clean copper (100) surface, ordered monolayer of the alkyne C6H10 (R-C≡CH → RCC* + ½ H2, R = butyl), 5.26 molecules per nm², 2 per cell | rev-vdW-DF2 | number of gauche dihedrals in the tail chains: 0 per cell | average number of bonds to the surface: 6 per molecule | average adsorbate–substrate bond length d(C–Cu): 2.13 Å
bare anatase TiO$_{2}$(101) slab, ordered monolayer of the amine C18H39N (R-NH2 → RNH2*, R = octadecyl), 3.45 molecules per nm², 2 per cell | rev-vdW-DF2 | number of gauche dihedrals in the tail chains: 0 per cell | average number of bonds to the surface: 1 per molecule | average adsorbate–substrate bond length d(N–Ti): 2.31 Å
adsorbate-free monoclinic HfO$_{2}$(001) surface, ordered monolayer of the phosphonic acid C11H25O4P (R-PO(OH)2 → RPO3H* + H*, R = 11-hydroxyundecyl, H* on a surface anion), 2.53 molecules per nm², 2 per cell | rev-vdW-DF2 (remark: protons moved, so the layer isn't quite the equation's product; includes a rearrangement of the surface) | number of gauche dihedrals in the tail chains: 0 per cell | average number of bonds to the surface: 4 per molecule | average adsorbate–substrate bond length d(O–Hf): 2.25 Å
clean tungsten (110) surface, ordered monolayer of the phosphonic acid C6H6F9O3P (R-PO(OH)2 → RPO3H* + ½ H2, R = 1H,1H,2H,2H-perfluorohexyl), 2.83 molecules per nm², 1 per cell | rev-vdW-DF2 | number of gauche dihedrals in the tail chains: 0 per cell | average number of bonds to the surface: 3 per molecule | average adsorbate–substrate bond length d(O–W): 2.27 Å